| Compound | Case | Method | Remark | Result |
|---|---|---|---|---|
| Mo(N(CH3)2)4/purge/SiHCl3/purge/H2/purge thermal ALD process for Mo5Si3 on Mo5Si3(110) (Si termination) | doses: 10 Pa for 2 s then 100 Pa for 10 s then 100 Pa for 10 s, with 5 s purges | a mean-field microkinetic model on rev-vdW-DF2 (worse than guessing on published processes) | this model missed its lab check; growth from the precursor alone may be false; the model has no sink for the precursor's carbon, so any that stays limits growth; some by-products' volatility is assumed; self-limited growth, off the film's composition, with solid C favoured; the precursor alone deposits more if its residues can form a compound; growth that counts as self-limited may still rise with the dose | net growth per cycle of molybdenum at a deposition temperature of 300 °C 0.91 atoms/nm²; net growth per cycle of silicon at a deposition temperature of 300 °C 0.18 atoms/nm²; net growth per cycle of molybdenum at a deposition temperature of 400 °C 6.2 atoms/nm²; net growth per cycle of silicon at a deposition temperature of 400 °C 1.1 atoms/nm² |
| two-step (AB) thermal ALD of Mo on single-crystal Mo(321), A = Mo(CO)6, B = HCOOH | doses: 10 Pa for 2 s then 100 Pa for 10 s, with 5 s purges | a mean-field microkinetic model on RPBE//rev-vdW-DF2 (worse than guessing on published processes) | this model missed its lab check; every site acts as a step edge in the model; the model has no sink for the precursor's carbon, so any that stays limits growth; saturation is unsure, as dense layers rebuild the surface; unlimited, CVD-like growth from an endless supply of gas, with solid Mo2C favoured | net growth per cycle of molybdenum at a deposition temperature of 300 °C 88000 atoms/nm²; net growth per cycle of molybdenum at a deposition temperature of 400 °C 39000 atoms/nm² |